Computed values

When Ti on Ga's site in zinc-blende GaP (space group F-43m) (charge -1, spin 1, about Td symmetry, nucleus: P with 4 Ga at 2.35 to 2.36 Å, 5.97 Å from the atom with the most spin, mean of 12 alike) is calculated with r2SCAN on HSE06 geometries (remark: the isotropic part lacks core polarization), the ³¹P Fermi contact hyperfine constant is 4.09 MHz and the anisotropic part of the ³¹P hyperfine tensor, (A∥ − a_iso)/2 is 0.46 MHz.